DFT results

When VMgI₄ [R-3m] (+1.2% uniaxial strain along [11-20]) is calculated with PET-OMat-S+D3(BJ) (machine-learned potential), the cell volume per atom is 32.4 A^3/atom.